Task: estimate the DFT-r2SCAN result for CoNi$_{2}$Ga$_{3}$ (space group P4/mmm) (under 8 GPa pressure).
Answer: volumetric change -3.893 %

Q: What does rVV10 give for HgP$_{2}$ (space group P6$_{3}$/mmc) (under 8 GPa pressure)?
A: The volumetric change is -17.92 %.

Q: What does DFT-r2SCAN give for chalcopyrite CuInSe$_{2}$ (space group I$\bar{4}$2d) (under 1 GPa pressure)?
A: The volumetric change is -1.537 %.

Q: What does DFT-r2SCAN give for Mg$_{2}$HfZr$_{3}$In$_{6}$ (space group I4mm) (under 3 GPa pressure)?
A: The volumetric change is -3.454 %.

Task: estimate the r2SCAN+D3(BJ) result for Lu2CCl2 (space group R-3m) (at 1.5 GPa).
Answer: volumetric change -3.336 %

Task: estimate the DFT-r2SCAN result for B$_{2}$NAs (space group P$\bar{4}$m2) (under 7.5 GPa pressure).
Answer: volumetric change -3.344 %

Task: estimate the DFT-PBEsol result for YAsTe (space group P4/nmm) (under 1.5 GPa pressure).
Answer: volumetric change -1.956 %

Task: estimate the DFT-r2SCAN result for chalcopyrite AgAlSe$_{2}$ (space group I$\bar{4}$2d) (under 1.5 GPa pressure).
Answer: volumetric change -2.376 %

Q: What does DFT-r2SCAN give for InO (space group I4/mmm) (at 4 GPa)?
A: The volumetric change is -3.725 %.

Q: What does DFT-r2SCAN give for Co4Zn (space group I4/m) (at 4 GPa)?
A: The volumetric change is -2.020 %.

Q: What does DFT-r2SCAN give for ordered Ge$_{0.5}$Si$_{0.5}$C (space group P$\bar{4}$m2) (under 5 GPa pressure)?
A: The volumetric change is -2.256 %.

Q: What does r2SCAN+D3(BJ) give for HfTe$_{2}$ (space group P6$_{3}$mc) (under 3 GPa pressure)?
A: The volumetric change is -8.617 %.

Task: estimate the DFT-PBEsol result for CuAu-ordered Ga$_{0.5}$Al$_{0.5}$As (under 1 GPa pressure).
Answer: volumetric change -1.347 %

Q: What does DFT-r2SCAN give for SrCaPt$_{3}$Zn (space group R3m) (under 5 GPa pressure)?
A: The volumetric change is -3.886 %.

Task: estimate the DFT-r2SCAN result for VMo3Cu4Al4 (space group I4mm) (at 4 GPa).
Answer: volumetric change -2.299 %

Task: estimate the DFT-r2SCAN result for Co4Ni4AsP3 (space group I4mm) (at 2.5 GPa).
Answer: volumetric change -1.186 %